{"compound": "Rb3GdF6", "space_group": "P-3m1", "method": "r2SCAN", "remark": "the magnetic order is undecided", "net spin moment [μ_B/atom]": 0.70}
{"compound": "gallium metaphosphate (GaP3O9)", "space_group": "P-6c2", "method": "r2SCAN", "net spin moment [μ_B/atom]": 0.00}
{"compound": "nickel chromium sulfide (NiCr2S4)", "space_group": "C2/m", "method": "PBE", "net spin moment [μ_B/atom]": 0.00}
{"compound": "manganese vanadium oxide (MnVO4)", "space_group": "C2/m", "method": "r²SCAN+U", "net spin moment [μ_B/atom]": 0.00}